According to HSE06, a BaVAsO6(11-20) slab in P312 (7.5 Å film) has an ionization energy of 8.07 eV.
According to rev-vdW-DF2, I_{S} in vanadium sulfide V5S4 in I4/m (1 in 12) has a density of states within about 0.4 eV of the Fermi level of 0.714 states/eV per atom.
At the r2SCAN+D3(BJ) level, a 2D slab of ordered HfS1.5Se0.5 in Pm (1 layer) shows a cleavage energy of 0.32 J/m2.
In the lab, NpS (Fm-3m) shows an ordered moment of 0.9 μB (for Np, 4.2 K). At the MS-PBEl level, NaCl-type NpS shows a density of states within about 0.4 eV of the Fermi level of 2.817 states/eV per atom, a spin polarisation near the Fermi level of 81.53 % and a largest spin moment on one atom of 3.777 μB.